Relaxed structures from a DFT study of a Si vacancy near the interface of SiO2 on 4H-SiC(1-100)

They can include metastable forms and reference structures, such as a clean host or a free molecule. Learned potentials proposed many of the starting structures, and made any amorphous part.

A periodic cell (C80H4O69Si111, charge -3, net moment 1 μB), relaxed in r2SCAN:
264
Lattice="12.3112 0 0 0 10.0772 0 -0.1149 0.7693 25.09" pbc="T T T"
Si 4.441 5.551 0.148
C 4.603 7.389 0.149
H 3 0.008 0.234
Si 7.539 5.112 0.187
C 7.732 7.043 0.208
C 1.46 7.204 0.206
Si 1.509 5.269 0.327
Si 10.727 5.118 0.369
C 10.727 7.013 0.381
Si 5.019 2.891 0.513
C 5.897 4.618 0.921
C 9.105 4.532 1.128
C 3.067 4.941 1.138
Si 3.023 7.777 1.149
Si 6.161 7.829 1.051
Si 0.049 2.645 1.198
C 12.294 4.54 1.179
Si 9.196 7.749 1.192
Si 12.27 7.763 1.173
C 3.012 9.641 1.241
C 9.186 9.632 1.188
C 12.221 9.628 1.203
C 6.179 9.683 1.171
Si 9.139 2.677 1.265
Si 4.586 0.22 2.031
Si 1.485 0.24 2.077
Si 7.665 0.231 2.112
Si 10.716 0.205 2.095
C 4.603 2.041 2.062
C 10.746 2.094 2.069
C 1.419 2.03 2.151
C 7.755 2.02 2.18
Si 6.047 5.171 2.793
C 6.129 7.101 2.838
Si 3.034 5.25 2.884
Si 9.15 5.197 2.906
Si 12.279 5.196 2.94
C 12.277 7.104 2.948
C 9.193 7.1 2.952
C 3.034 7.166 2.963
Si 4.564 2.704 3.75
Si 1.511 2.696 3.796
Si 7.638 2.685 3.815
Si 10.734 2.692 3.834
C 1.504 4.598 3.84
C 4.561 4.595 3.796
C 7.606 4.587 3.782
C 10.709 4.589 3.818
Si 7.64 7.724 3.799
Si 10.737 7.737 3.824
Si 1.505 7.758 3.834
Si 4.587 7.756 3.777
C 4.591 9.635 3.827
C 1.483 9.626 3.861
C 7.651 9.6 3.868
C 10.723 9.626 3.866
Si 3.038 0.189 4.692
Si 6.114 0.193 4.702
Si 9.185 0.191 4.729
Si 12.27 0.203 4.723
C 3.043 2.079 4.721
C 6.101 2.08 4.723
C 9.199 2.083 4.769
C 12.262 2.092 4.763
Si 1.495 5.22 5.596
Si 4.575 5.218 5.555
Si 7.633 5.214 5.558
Si 10.721 5.22 5.583
C 1.495 7.114 5.632
C 4.588 7.116 5.586
C 7.653 7.107 5.598
C 10.732 7.115 5.617
Si 3.034 2.7 6.463
Si 6.112 2.698 6.458
Si 9.203 2.703 6.505
Si 12.256 2.706 6.497
C 3.041 4.593 6.503
C 6.103 4.588 6.474
C 9.185 4.595 6.489
C 12.253 4.598 6.511
Si 3.047 7.74 6.475
Si 6.121 7.742 6.467
Si 9.191 7.741 6.481
Si 12.266 7.743 6.5
C 3.036 9.628 6.499
C 6.12 9.628 6.5
C 9.2 9.628 6.521
C 12.263 9.63 6.519
C 1.485 2.08 7.381
C 4.577 2.076 7.353
C 7.652 2.079 7.382
C 10.737 2.089 7.443
Si 1.494 10.263 7.372
Si 4.578 10.259 7.354
Si 7.659 10.263 7.372
Si 10.736 10.268 7.4
Si 6.11 5.222 8.226
Si 3.043 5.221 8.272
Si 9.193 5.227 8.255
Si 12.248 5.226 8.276
C 3.05 7.116 8.287
C 6.133 7.115 8.26
C 9.198 7.121 8.283
C 12.259 7.119 8.307
Si 1.476 2.697 9.131
Si 4.582 2.703 9.085
Si 7.652 2.706 9.129
C 7.642 4.595 9.113
Si 4.611 7.732 9.144
C 4.586 9.615 9.142
Si 10.738 2.713 9.202
C 1.477 4.588 9.163
C 4.597 4.593 9.181
C 10.713 4.607 9.227
Si 1.502 7.743 9.155
Si 7.663 7.748 9.155
Si 10.717 7.749 9.187
C 1.489 9.63 9.174
C 7.669 9.633 9.167
C 10.743 9.637 9.199
C 3.041 2.048 9.936
C 6.097 2.071 9.983
Si 3.049 10.228 10.012
Si 6.117 10.263 10.002
C -0.024 2.099 10.136
C 9.181 2.08 10.052
Si -0.035 10.271 10.091
Si 9.204 10.274 10.057
Si 7.638 5.236 10.848
Si 1.474 5.237 10.917
C 4.655 7.115 10.948
Si 4.637 5.221 10.979
Si 10.706 5.259 11.02
C 1.508 7.127 10.95
C 7.671 7.135 10.958
C 10.701 7.152 11.014
Si 3.025 2.701 11.621
Si 6.058 2.678 11.722
Si 9.197 2.689 11.809
C 3.024 4.589 11.759
C 9.111 4.565 11.79
Si 3.1 7.699 11.783
Si -0.04 7.763 11.822
Si 6.164 7.803 11.844
C 3.064 9.57 11.811
C 6.128 9.678 11.784
Si -0.025 2.755 11.937
C 6.197 4.552 11.874
C -0.055 4.651 11.941
Si 9.167 7.817 11.888
C -0.03 9.627 11.904
C 9.211 9.696 11.862
C 4.506 2.093 12.611
C 1.602 2.053 12.669
C 7.592 2.122 12.654
C 10.724 2.092 12.738
Si 1.558 10.225 12.694
Si 4.58 10.278 12.664
Si 7.638 10.333 12.687
Si 10.753 10.296 12.804
O 8.689 4.948 13.168
O 3.269 6.932 13.249
O 12.231 7.106 13.334
Si 7.143 4.453 13.527
Si 2.981 5.338 13.454
O 6.375 7.504 13.486
O 8.969 7.569 13.532
Si 0.076 5.505 13.616
H 10.657 2.481 13.763
O 7.296 2.843 13.911
O 2.115 2.518 13.978
Si 3.758 2.781 14.135
H 4.611 9.829 14.073
O 1.556 5.248 14.209
O 1.714 9.729 14.235
O 7.602 9.73 14.211
O 3.994 4.41 14.341
Si 7.651 8.1 14.351
O 10.826 9.847 14.391
O 11.386 5.079 14.814
O 6.646 5.134 14.876
O 4.199 2.1 15.51
Si 1.767 9.019 15.675
O 2.804 7.764 15.756
Si 11.195 9.433 15.915
O 7.656 7.829 15.951
O 0.245 8.541 15.991
Si 11.342 4.698 16.383
Si 6.12 5.184 16.395
O 11.016 3.115 16.501
O 5.09 6.438 16.471
O 9.968 8.684 16.62
O 11.518 0.637 16.832
Si 4 7.555 16.847
O 2.291 10.124 16.754
Si 4.198 2.87 16.932
O 5.495 3.808 16.976
O 2.968 3.904 17.11
O 10.133 5.495 17.079
O 4.634 9.059 17.098
O 0.456 4.952 17.151
O 7.434 5.288 17.283
Si 8.515 8.371 17.258
Si 11.722 2.055 17.505
O 0.97 2.445 17.687
Si 3.593 10.177 17.733
O 4.174 1.603 17.949
Si 1.544 3.956 17.861
Si 8.817 5.554 18.025
O 7.802 9.667 17.97
O 3.265 7.134 18.228
O 8.685 7.162 18.359
O 11.109 2.183 18.98
O 8.944 4.37 19.134
O 3.183 9.621 19.195
O 1.813 4.347 19.393
Si 8.052 10.226 19.52
Si 3.347 8.042 19.58
O 9.627 9.819 19.623
O 7.936 1.814 19.78
O 4.842 7.822 20.126
Si 8.597 3.278 20.329
O 11.714 8.192 20.343
O 2.092 7.623 20.464
O 7.034 9.345 20.466
Si 11.338 2.202 20.595
Si 10.691 9.398 20.776
Si 1.27 4.387 20.934
O 11.555 0.669 21.07
O 9.947 2.844 21.114
O 0.269 3.11 21.073
O 0.401 5.764 21.055
Si 0.621 7.372 21.094
Si 6.107 8.117 21.102
O 6.911 6.712 21.246
O 7.782 4.221 21.385
O 2.55 4.275 21.93
O 9.676 8.986 21.944
Si 7.798 5.678 22.159
O 9.241 6.452 22.291
O 5.464 8.458 22.515
O 0.631 7.938 22.576
Si 9.369 7.893 23.08
O 2.919 9.061 23.089
Si 2.939 4.699 23.491
O 4.011 5.941 23.616
Si 4.452 9.059 23.628
O 7.319 5.45 23.679
Si 1.403 8.847 23.671
O 0.739 10.348 23.661
O 4.969 10.607 23.712
O 7.646 0.911 23.87
O 10.485 0.88 23.897
O 7.978 8.205 23.885
O 1.48 5.272 23.951
H 10.658 5.484 24.041
O 10.645 8.112 24.044
O 3.668 3.573 24.402
Si 11.973 1.057 24.597
Si 6.178 1.178 24.59
Si 9.064 1.214 24.634
O 5.985 2.77 24.717
O -0.074 2.663 24.778
O 9.086 2.83 24.831

A periodic cell (C80H4O69Si111, charge +2), relaxed in HSE06:
264
Lattice="12.3112 0 0 0 10.0772 0 -0.1149 0.7693 25.09" pbc="T T T"
Si 4.46 5.305 0.147
Si 7.566 5.048 0.189
C 7.731 7.011 0.239
C 1.484 7.206 0.248
C 4.615 7.227 0.167
H 3.024 10.05 0.184
Si 1.442 5.319 0.312
Si 10.713 5.109 0.373
C 10.721 7.013 0.378
C 5.625 2.864 0.993
Si 2.975 2.839 1.08
C 5.975 4.352 1.058
Si 3.049 7.779 1.147
Si 6.173 7.759 1.079
Si 12.303 2.656 1.17
C 9.099 4.502 1.193
C 12.279 4.535 1.188
C 3.002 4.708 1.182
Si 9.198 7.696 1.231
Si 12.27 7.752 1.196
C 9.191 9.626 1.218
C 12.23 9.636 1.201
C 3.058 9.658 1.208
C 6.201 9.718 1.238
Si 9.217 2.683 1.399
C 4.655 2.212 1.899
Si 4.602 0.239 2.031
C 1.552 2.089 2.03
Si 1.502 0.191 2.053
Si 10.747 0.158 2.134
C 10.78 2.052 2.123
Si 7.721 0.078 2.181
C 6.158 7.078 2.846
Si 6.088 5.158 2.883
C 3.057 7.146 2.922
Si 9.187 5.205 2.953
Si 12.283 5.199 2.964
Si 3.033 5.264 2.958
C 9.221 7.088 2.978
C 12.291 7.096 2.95
Si 1.537 2.71 3.823
Si 4.605 2.746 3.78
Si 7.743 2.664 3.833
C 7.646 4.548 3.78
C 1.515 4.595 3.843
C 4.576 4.609 3.813
C 10.735 4.577 3.83
Si 1.517 7.745 3.839
Si 4.606 7.745 3.785
Si 7.674 7.687 3.836
C 1.511 9.634 3.822
C 4.607 9.656 3.794
Si 10.789 2.694 3.881
Si 10.766 7.714 3.865
C 7.689 9.599 3.901
C 10.753 9.601 3.874
C 6.157 2.063 4.616
Si -0.01 0.174 4.744
Si 3.058 0.181 4.705
Si 6.127 0.172 4.726
C 9.248 2.049 4.736
C 0.01 2.071 4.721
C 3.086 2.078 4.659
Si 9.243 0.154 4.78
Si 1.512 5.223 5.628
Si 4.591 5.231 5.597
Si 7.665 5.195 5.601
Si 10.75 5.214 5.617
C 1.52 7.116 5.608
C 4.607 7.126 5.564
C 7.676 7.09 5.594
C 10.759 7.101 5.622
Si 6.151 2.696 6.446
Si -0.011 2.7 6.5
Si 3.066 2.702 6.461
Si 9.23 2.694 6.517
C 3.062 4.591 6.488
C 6.125 4.578 6.453
C 9.213 4.579 6.48
C 12.28 4.587 6.5
Si -0.019 7.732 6.52
Si 3.065 7.738 6.489
Si 6.14 7.733 6.482
Si 9.221 7.723 6.509
C -0.017 9.62 6.503
C 3.058 9.627 6.471
C 6.142 9.623 6.478
C 9.229 9.611 6.522
C 1.524 2.072 7.344
C 4.613 2.067 7.295
C 7.677 2.067 7.339
C 10.771 2.075 7.395
Si 4.598 10.25 7.358
Si 1.521 10.255 7.384
Si 7.683 10.251 7.382
Si 10.769 10.253 7.415
Si 6.13 5.214 8.238
C 6.152 7.106 8.236
Si 3.061 5.216 8.287
Si 9.217 5.217 8.273
Si 12.271 5.218 8.293
C -0.029 7.109 8.29
C 3.071 7.11 8.262
C 9.219 7.107 8.27
Si 1.504 2.69 9.126
Si 4.609 2.697 9.07
Si 7.672 2.699 9.123
C 1.499 4.579 9.143
C 7.663 4.584 9.087
Si 4.629 7.723 9.144
C 4.606 9.607 9.112
C 7.69 9.623 9.139
Si 10.766 2.704 9.193
C 4.616 4.585 9.155
C 10.736 4.595 9.207
Si 1.523 7.735 9.159
Si 7.683 7.738 9.155
Si 10.74 7.738 9.194
C 1.513 9.622 9.15
C 10.769 9.627 9.178
C 3.07 2.038 9.895
C 6.119 2.061 9.942
C 9.206 2.071 10.008
Si 3.072 10.219 10.009
Si 6.137 10.256 9.991
Si 9.227 10.265 10.048
C 0.001 2.088 10.096
Si -0.01 10.261 10.09
Si 7.653 5.227 10.841
Si 1.489 5.227 10.918
C 1.526 7.118 10.925
C 4.673 7.105 10.919
C 7.687 7.125 10.928
Si 4.655 5.212 10.978
Si 10.724 5.249 11.022
C 10.717 7.142 10.99
Si 3.048 2.692 11.6
Si 6.075 2.669 11.703
C 3.042 4.58 11.729
C 6.146 9.672 11.748
Si 9.218 2.679 11.787
C 6.213 4.541 11.839
C 9.125 4.557 11.773
Si 3.119 7.689 11.771
Si -0.023 7.754 11.808
Si 6.182 7.799 11.825
C 3.085 9.561 11.783
C 9.229 9.69 11.828
Si -0.001 2.745 11.919
C -0.038 4.64 11.916
Si 9.179 7.814 11.872
C -0.009 9.618 11.878
C 1.626 2.043 12.639
C 4.524 2.084 12.575
C 7.611 2.116 12.62
Si 4.601 10.273 12.643
C 10.745 2.081 12.698
Si 1.58 10.214 12.686
Si 7.656 10.328 12.661
Si 10.77 10.287 12.787
O 8.696 4.939 13.121
O 3.289 6.915 13.217
O 12.241 7.092 13.302
Si 2.992 5.327 13.44
O 6.388 7.5 13.447
Si 7.158 4.441 13.51
O 8.97 7.562 13.496
Si 0.083 5.497 13.61
H 10.678 2.473 13.723
O 2.132 2.522 13.914
O 7.318 2.828 13.855
H 4.642 9.82 14.047
Si 3.771 2.773 14.113
O 1.566 5.239 14.176
O 1.743 9.705 14.21
O 7.611 9.724 14.17
O 4.008 4.397 14.304
Si 7.656 8.098 14.325
O 10.824 9.83 14.355
O 6.631 5.117 14.838
O 11.381 5.074 14.787
O 4.199 2.086 15.48
Si 1.764 9.008 15.667
O 2.787 7.745 15.762
O 7.65 7.834 15.916
Si 11.184 9.427 15.889
O 0.236 8.546 15.959
Si 11.326 4.695 16.36
Si 6.103 5.171 16.363
O 5.076 6.422 16.444
O 10.989 3.117 16.474
O 9.952 8.694 16.599
O 2.291 10.115 16.738
O 11.498 0.639 16.787
Si 3.994 7.537 16.837
Si 4.199 2.847 16.911
O 5.48 3.801 16.95
O 2.946 3.851 17.096
O 0.447 4.94 17.11
O 10.129 5.487 17.08
O 4.629 9.036 17.093
O 7.426 5.282 17.23
Si 8.5 8.374 17.224
Si 11.673 2.048 17.473
O 0.907 2.44 17.723
Si 3.597 10.166 17.705
Si 1.518 3.935 17.817
O 4.191 1.581 17.924
O 7.775 9.666 17.945
Si 8.792 5.563 17.983
O 3.291 7.116 18.242
O 8.656 7.165 18.328
O 11.008 2.131 18.939
O 8.87 4.406 19.138
O 3.187 9.623 19.18
O 1.77 4.361 19.357
Si 7.98 10.247 19.471
Si 3.307 8.052 19.559
O 9.537 9.82 19.667
O 7.852 1.829 19.756
Si 8.52 3.289 20.279
O 4.739 7.813 20.263
O 2.024 7.67 20.439
O 11.633 8.203 20.419
O 6.963 9.369 20.442
Si 11.23 2.195 20.535
Si 1.155 4.37 20.838
Si 10.611 9.421 20.79
O 0.148 3.122 21.018
O 11.46 0.691 21.108
O 9.853 2.84 21.09
O 0.361 5.775 21.058
Si 0.577 7.38 21.067
Si 6.066 8.162 21.092
O 6.865 6.763 21.34
O 7.724 4.227 21.398
O 2.39 4.176 21.923
O 9.618 9.012 22.006
Si 7.747 5.67 22.149
O 9.19 6.431 22.382
O 0.647 7.897 22.594
O 5.515 8.585 22.563
Si 9.335 7.89 23.09
O 2.923 9.078 23.181
Si 2.692 4.542 23.451
Si 1.384 8.828 23.65
Si 4.462 9.059 23.648
O 7.278 5.421 23.713
O 4.039 5.465 23.735
O 0.695 10.317 23.69
O 7.543 1.037 23.935
O 1.412 5.428 23.92
O 4.886 10.657 23.904
O 10.415 0.955 23.956
O 7.976 8.218 23.982
H 10.608 5.445 24.058
O 10.619 8.098 24.074
O 2.855 3.299 24.542
Si 11.937 1.055 24.58
Si 6.121 1.23 24.696
Si 8.998 1.222 24.674
O 12.191 2.669 24.788
O 8.879 2.815 25.029
O 5.955 2.942 25.062

A periodic cell (C80H4O69Si111, charge +1, net moment 1 μB), relaxed in HSE06:
264
Lattice="12.3112 0 0 0 10.0772 0 -0.1149 0.7693 25.09" pbc="T T T"
Si 7.554 5.061 0.214
Si 4.487 5.302 0.159
C 7.731 7.018 0.245
C 4.61 7.244 0.168
H 3.033 10.059 0.2
Si 1.452 5.316 0.316
C 1.486 7.208 0.251
Si 10.711 5.105 0.379
C 10.721 7.01 0.383
Si 3.002 2.819 1.094
C 5.7 2.872 1.067
C 5.971 4.403 1.053
Si 3.055 7.786 1.149
Si 6.167 7.778 1.081
Si 12.299 2.654 1.175
C 9.102 4.498 1.196
C 12.279 4.534 1.188
C 3.003 4.705 1.179
Si 9.196 7.701 1.232
Si 12.271 7.75 1.196
C 9.192 9.624 1.224
C 12.228 9.633 1.206
C 3.057 9.662 1.223
C 6.196 9.723 1.246
Si 9.206 2.675 1.396
C 4.613 2.21 1.908
Si 4.603 0.264 2.043
C 1.534 2.09 2.031
Si 1.5 0.197 2.054
Si 10.743 0.158 2.134
C 10.772 2.051 2.127
Si 7.716 0.093 2.178
Si 6.094 5.163 2.858
Si 3.04 5.257 2.948
C 3.058 7.142 2.925
C 6.157 7.086 2.852
Si 9.185 5.2 2.951
Si 12.285 5.195 2.961
C 9.22 7.085 2.98
C 12.291 7.093 2.953
Si 1.534 2.705 3.816
Si 4.6 2.728 3.757
Si 7.732 2.655 3.803
C 7.646 4.543 3.778
C 1.516 4.592 3.844
C 4.582 4.603 3.807
C 10.736 4.575 3.833
Si 1.519 7.742 3.835
Si 4.608 7.745 3.784
Si 7.671 7.689 3.83
C 1.508 9.631 3.826
C 4.604 9.648 3.805
Si 10.784 2.69 3.878
Si 10.764 7.712 3.861
C 7.69 9.597 3.904
C 10.752 9.598 3.877
C 6.155 2.058 4.616
Si -0.011 0.172 4.741
Si 3.058 0.178 4.703
Si 6.125 0.168 4.721
C 9.241 2.049 4.733
C 0.006 2.069 4.724
C 3.08 2.075 4.665
Si 9.239 0.154 4.774
Si 1.514 5.218 5.621
Si 4.593 5.222 5.583
Si 7.663 5.188 5.588
Si 10.749 5.21 5.612
C 1.519 7.112 5.61
C 4.606 7.119 5.568
C 7.676 7.085 5.593
C 10.758 7.098 5.623
Si 6.151 2.69 6.431
Si -0.013 2.696 6.496
Si 3.064 2.697 6.453
Si 9.226 2.69 6.507
C 3.062 4.587 6.488
C 6.125 4.573 6.452
C 9.212 4.575 6.479
C 12.28 4.583 6.501
Si -0.019 7.729 6.515
Si 3.066 7.734 6.485
Si 6.14 7.728 6.476
Si 9.219 7.719 6.503
C -0.018 9.617 6.505
C 3.056 9.623 6.475
C 6.142 9.618 6.48
C 9.228 9.608 6.522
C 1.522 2.068 7.347
C 4.612 2.063 7.294
C 7.675 2.063 7.339
C 10.768 2.072 7.395
Si 4.598 10.246 7.353
Si 7.682 10.247 7.377
Si 10.767 10.25 7.41
Si 1.52 10.251 7.38
Si 6.129 5.209 8.229
C 6.152 7.102 8.237
Si 3.061 5.212 8.279
Si 9.216 5.213 8.266
Si 12.271 5.214 8.287
C -0.029 7.106 8.291
C 3.07 7.106 8.264
C 9.219 7.104 8.27
Si 1.503 2.686 9.121
Si 4.608 2.693 9.062
Si 7.671 2.695 9.116
C 1.499 4.576 9.143
C 7.662 4.581 9.086
Si 4.629 7.719 9.14
C 4.605 9.604 9.113
C 7.689 9.62 9.14
Si 10.764 2.701 9.187
C 4.616 4.581 9.154
C 10.735 4.592 9.206
Si 1.523 7.732 9.155
Si 7.682 7.734 9.151
Si 10.739 7.734 9.189
C 1.512 9.618 9.152
C 10.768 9.624 9.178
C 3.07 2.035 9.894
C 6.119 2.057 9.942
C 9.204 2.068 10.008
Si 3.071 10.215 10.005
Si 6.136 10.252 9.987
Si 9.226 10.262 10.044
C 0 2.085 10.096
Si -0.011 10.258 10.087
Si 7.653 5.223 10.836
Si 1.489 5.224 10.913
C 1.526 7.115 10.926
C 4.673 7.102 10.92
C 7.687 7.122 10.928
Si 4.655 5.209 10.972
Si 10.723 5.246 11.017
C 10.716 7.139 10.99
Si 3.048 2.689 11.596
Si 6.075 2.666 11.698
C 3.041 4.577 11.728
C 6.146 9.67 11.748
Si 9.217 2.676 11.782
C 6.213 4.538 11.838
C 9.124 4.554 11.772
Si 3.118 7.686 11.768
Si -0.024 7.751 11.806
Si 6.182 7.796 11.824
C 3.084 9.558 11.783
C 9.229 9.687 11.829
Si -0.002 2.742 11.915
C -0.039 4.638 11.916
Si 9.178 7.811 11.87
C -0.01 9.615 11.879
C 1.625 2.041 12.636
C 4.524 2.083 12.575
C 7.611 2.114 12.618
Si 4.601 10.271 12.64
C 10.744 2.079 12.697
Si 1.58 10.212 12.683
Si 7.655 10.326 12.657
Si 10.769 10.285 12.785
O 8.696 4.936 13.121
O 3.287 6.914 13.217
O 12.24 7.089 13.302
Si 2.991 5.325 13.436
O 6.389 7.501 13.449
Si 7.157 4.438 13.505
O 8.97 7.562 13.497
Si 0.083 5.494 13.607
H 10.676 2.471 13.721
O 2.131 2.519 13.913
O 7.319 2.826 13.854
H 4.641 9.82 14.045
Si 3.769 2.772 14.109
O 1.566 5.236 14.175
O 1.742 9.707 14.21
O 7.612 9.725 14.17
O 4.006 4.396 14.304
Si 7.657 8.1 14.324
O 10.824 9.832 14.357
O 6.632 5.114 14.836
O 11.385 5.074 14.791
O 4.196 2.089 15.48
Si 1.765 9.011 15.665
O 2.788 7.747 15.761
O 7.653 7.839 15.918
Si 11.186 9.43 15.89
O 0.238 8.548 15.96
Si 11.328 4.694 16.363
Si 6.104 5.173 16.359
O 5.077 6.425 16.439
O 10.995 3.116 16.474
O 9.954 8.697 16.602
O 2.293 10.117 16.737
O 11.503 0.641 16.789
Si 3.996 7.54 16.835
Si 4.197 2.85 16.91
O 5.478 3.804 16.947
O 2.945 3.854 17.099
O 0.447 4.94 17.117
O 10.127 5.482 17.08
O 4.631 9.04 17.085
O 7.426 5.285 17.228
Si 8.502 8.377 17.229
Si 11.676 2.049 17.479
O 0.911 2.441 17.726
Si 3.599 10.166 17.705
Si 1.519 3.938 17.829
O 4.192 1.583 17.921
Si 8.791 5.56 17.987
O 7.779 9.667 17.952
O 3.297 7.12 18.24
O 8.659 7.164 18.327
O 11.01 2.135 18.941
O 8.867 4.401 19.136
O 3.193 9.623 19.177
O 1.775 4.363 19.365
Si 7.985 10.245 19.485
Si 3.316 8.052 19.563
O 9.543 9.82 19.671
O 7.856 1.828 19.763
Si 8.519 3.292 20.291
O 4.752 7.814 20.252
O 2.029 7.669 20.433
O 11.644 8.209 20.415
O 6.968 9.366 20.448
Si 11.234 2.2 20.54
Si 10.618 9.421 20.797
Si 1.164 4.377 20.854
O 0.151 3.129 21.013
O 11.466 0.695 21.105
O 9.857 2.845 21.09
O 0.364 5.781 21.055
Si 0.585 7.387 21.075
Si 6.066 8.162 21.11
O 6.864 6.761 21.346
O 7.727 4.234 21.401
O 2.393 4.183 21.932
O 9.628 9.009 22.008
Si 7.75 5.675 22.169
O 9.197 6.438 22.366
O 0.656 7.911 22.593
O 5.502 8.586 22.564
Si 9.339 7.888 23.097
O 2.927 9.095 23.181
Si 2.697 4.546 23.471
O 7.299 5.433 23.727
O 4.038 5.473 23.738
Si 1.393 8.836 23.661
Si 4.466 9.082 23.667
O 0.691 10.319 23.693
O 7.549 1.014 23.942
O 1.409 5.437 23.916
O 4.904 10.664 23.908
O 10.414 0.939 23.956
O 7.981 8.213 23.98
H 10.606 5.449 24.062
O 10.626 8.09 24.075
O 2.837 3.299 24.545
Si 11.931 1.052 24.588
Si 8.993 1.214 24.676
Si 6.124 1.285 24.712
O 12.177 2.666 24.791
O 8.904 2.811 25.022
O 5.98 2.919 25.046
